| Crystal | Symmetry | System | Theory | Remark | Smallest-magnitude principal value of the ⁸⁷Sr hyperfine tensor [MHz] | Strontium-87 hyperfine tensor eigenvalue with the middle absolute value [MHz] | ⁸⁷Sr principal hyperfine coupling constant of largest magnitude [MHz] |
|---|---|---|---|---|---|---|---|
| tetragonal SrTiO3 | I4/mcm | vacancy of Ti, charge -1, spin 1/2, about C1 symmetry, nucleus: Sr with 12 O at 2.49 to 2.90 Å, 2.49 Å from the atom with the most spin | hybrid DFT (HSE06) | this charge is never the stable one; the state is in doubt; some of the distortion may be the host's own; the isotropic part lacks core polarization | -0.21 | 0.76 | 0.81 |